Simulation summary

Within HSE, orthorhombic Au2Co3Mn2NNi (Fmm2) (remark: doubtful: it includes the strain energy of another functional's geometry) is found to have an energy of mixing from Mn2Ni4Au2N and Mn2Co4Au2N in the I4/mmm structure of 3.685 meV/atom.

A neutral Hf antisite on the Pd site in tetragonal HfPd2Sr (P4/mmm) (32-atom supercell, referenced to the pure elements) was studied in r2SCAN-L (remark: doubtful: it includes the strain energy of another functional's geometry), where its formation energy equals 3.40 eV.

Within GGA-PBEsol, Ni-site Fe in cubic CuNi4Zr (F-43m) (on 1 of 16 sublattice sites) is found to have a density of states within about 0.4 eV of the Fermi level of 0.722 states/eV per atom, a spin polarisation near the Fermi level of -13.86 %, a net spin moment of the cell of 3.301 μB and a largest spin moment on one atom of 2.211 μB.

monoclinic AlLaO8Ta2 (Cm) was studied in AM05 (remark: doubtful: it includes the strain energy of another functional's geometry), where its formation energy equals -2.94 eV/atom.

Ca-site Mg in trigonal Bi2Ca2Se5 (P-3m1) (on 1 of 8 sublattice sites) was studied in HSE06+D3(BJ), where its calculated widest gap near the Fermi level equals 1.273 eV and its calculated gap between filled and empty levels equals 1.273 eV.

the cubic BiCsNa2 (110) surface (Fm-3m) (d_slab = 5.7 Å) was studied in TM, where its electron affinity equals 1.94 eV.

Within r²SCAN, rhombohedral As3Cd4Na (R-3m) is found to have a density of states within about 0.4 eV of the Fermi level of 0.057 states/eV per atom.

Within r²SCAN, the tetragonal NiRh5 (110) surface (P4/mmm) (d_slab = 5.7 Å) is found to have a mean distance to the nearest neighbour of 2.555 Å, a distance between the film's outermost nuclei of 3.660 Å and a shortest distance between two atoms of 2.462 Å.

Within GGA-PBEsol, tetragonal Bi2BrClO8Sb4 (I4/mmm) is found to have a formation energy of -1.31 eV/atom.

Bi substituting for Zr (site 1 of 2) in Zr4SnS8 (R-3m) (1 in 8) was studied in r²SCAN, where its lattice constant a equals 7.418 Å, its lattice constant c equals 20.46 Å, its mean distance from the doped site to its 6 nearest neighbours equals 2.734 Å and its change in volume per atom equals 3.352 %.

Within rVV10, 1T-niobium(IV) selenide (P-3m1) is found to have a density of states within about 0.4 eV of the Fermi level of 0.584 states/eV per atom.

Within GGA-PBEsol, a neutral vacancy on the Hf sublattice (15-fold site) in orthorhombic Hf5IrNi2 (Fmmm) (32 atoms per supercell) is found to have a density of states within about 0.4 eV of the Fermi level of 1.004 states/eV per atom.

monoclinic AuIn4IrSr2 (Pm) was studied in r²SCAN, where its volume equals 25.0 Å³/atom.

monoclinic BiSbSeTe2 (P2/m) was studied in BLYP+D3 (remark: doubtful: it includes the strain energy of another functional's geometry), where its energy of mixing from Sb2SeTe2 and Bi2SeTe2 in the R-3m structure equals 0.740 meV/atom.

Within r²SCAN, monoclinic BiMg2P3Sr4 (Cm) is found to have a formation energy of -1.14 eV/atom.

the tetragonal Cu8Sn (001) surface (I4/mmm) (d_slab = 7.4 Å) was studied in r²SCAN (remark: doubtful: the k-mesh, or the interpolation on it, may be too coarse), where its density of states within about 0.2 eV of the Fermi level equals 0.218 states/eV per atom.

Within GGA-PBEsol, a neutral vacancy on the Na sublattice (site 2 of 2) in monoclinic sodium manganese orthosilicate (Pc) (32-atom supercell, referenced to the pure elements) is found to have a formation energy of 2.35 eV.

Within r2SCAN+SOC, La2ScPt4Ga3 (P-4m2) is found to have a density of states within about 0.4 eV of the Fermi level of 0.629 states/eV per atom.

A neutral P antisite on the Al site (next to 2 P and 2 Sb) in monoclinic AlIn2PSb2 (Cm) (36-atom supercell, referenced to the pure elements) was studied in r2SCAN+D4, where its formation energy equals 2.09 eV.

Within HSE, triclinic sodium orthotitanate (P-1) is found to have a calculated widest gap near the Fermi level of 4.953 eV and a calculated gap between filled and empty levels of 4.953 eV.

Within HSE, the cubic CrH6K2Na (110) surface (Fm-3m) (d_slab = 11.4 Å) is found to have an electron affinity of 1.93 eV.

Within r2SCAN+SOC, P-site Cl (6-fold site) in orthorhombic Co5LaP3 (Cmcm) (on 1 of 12 sublattice sites) is found to have a density of states within about 0.4 eV of the Fermi level of 0.654 states/eV per atom.

Within HSE, monoclinic Au8CaNi4 (C2/m) is found to have a density of states within about 0.4 eV of the Fermi level of 0.400 states/eV per atom.

Within r²SCAN, the fcc iridium (311) surface (d_slab = 6.9 Å) is found to have a density of states within about 0.2 eV of the Fermi level of 1.213 states/eV per atom.